First-principles data

| Crystal | Space group | Method | Calculated band gap [eV] |
|---|---|---|---|
| trigonal Pd<sub>2</sub>Mg<sub>3</sub> | P-3m1 | SG4 | 0.00 |